amorphous InGaZnO4 of low density (5.53 g/cm³), In atom (bonded to 5 O; to 6 O without the defect; 2.12 Å from the defect) at an O vacancy (charge +2; the missing O was bonded to 2 In and 1 Ga; nearest metals In at 2.1 Å, In at 2.5 Å, Ga at 2.6 Å, Ga at 3.2 Å and Zn at 3.6 Å) by r²SCAN (remark: such values missed their lab check, which had only other elements; a learned potential made the glass; includes a lasting rearrangement of the glass; the sign means little, as η is near 1) → quadrupole coupling C_Q of ¹¹⁵In 244 MHz, field-gradient asymmetry η 0.99
amorphous mixed oxide of indium, gallium and zinc in the atomic proportions 10:1:1, In atom (bonded to 5 O and 1 H; to 5 O without the defect; 2.12 Å from the defect) at interstitial H (charge -1; as H on metal; nearest metals In at 1.8 Å, In at 2.1 Å, In at 2.8 Å, In at 2.8 Å and In at 2.8 Å) by r²SCAN (remark: such values missed their lab check, which had only other elements; a learned potential made the glass; usually not the lowest form at this charge; the sign means little, as η is near 1) → quadrupole coupling C_Q of ¹¹⁵In -176 MHz, field-gradient asymmetry η 0.99
amorphous In-Ga-Zn oxide (In:Ga:Zn = 4:2:3), In atom (bonded to 5 O and 1 H; to 5 O without the defect; 1.98 Å from the defect) at an O vacancy holding one H (charge -1; as H on metal; the missing O was bonded to 2 In and 1 Zn; nearest metals In at 1.7 Å, In at 2.1 Å, Zn at 2.1 Å, In at 3.4 Å and In at 3.5 Å) by LAK on r2SCAN geometries (remark: such values missed their lab check, which had only other elements; a learned potential made the glass; metals trap two of the electrons, and in HSE06 such forms are almost never as stable as charge +1) → quadrupole coupling C_Q of ¹¹⁵In -139 MHz
amorphous In2O3, In atom (bonded to 6 O; 3.62 Å from the defect) at an O vacancy holding one H (charge +1; as H on metal; the missing O was bonded to 3 In; nearest metals In at 1.6 Å, In at 2.2 Å, In at 2.4 Å, In at 3.1 Å and In at 3.8 Å) by r²SCAN (remark: such values missed their lab check, which had only other elements; a learned potential made the glass; includes a lasting rearrangement of the glass) → quadrupole coupling C_Q of ¹¹⁵In 203 MHz, field-gradient asymmetry η 0.52